Computed values

compound; space group; method; net magnetic moment μ [μ_B/atom]
Cs2NaFeF6; Fm-3m; r²SCAN+U; 0.0
Gd3Rh2Cd3; P-62m; r²SCAN; 2.8
monoclinic Sc2Mn4Co3C3; C2/c, No. 15; r²SCAN; 0.0
trigonal CaMnTe2; P-3m1, No. 164; r²SCAN+rVV10; 0.0
monoclinic Na2AuF6; P21/c, No. 14; r²SCAN; 0.1
orthorhombic Sc14HfNb; Amm2, No. 38; r²SCAN; 0.4
monoclinic Th2Mn2Si2C; C2/m, No. 12; r²SCAN; 0.0
trigonal La9In3O2; P-3m1, No. 164; r²SCAN; 0.0
tetragonal Ca5Zn2Ga; I4/mcm, No. 140; r²SCAN; 0.0
GdFe4B; P6/mmm; r²SCAN; 0.2
monoclinic Li3Ca2RuO6; C2/m, No. 12; r²SCAN; 0.0
orthorhombic La2CuPuS5; Cmc21, No. 36; r²SCAN; 0.6
MgMnPt2; I4/mmm; r²SCAN; 0.0
orthorhombic KLiUTe3; Cmcm, No. 63; r²SCAN+rVV10; 0.0
FeV2Se4; C2/m; r²SCAN; 0.0
rhombohedral Cs2Zr7CCl18; R-3, No. 148; r²SCAN+rVV10; 0.0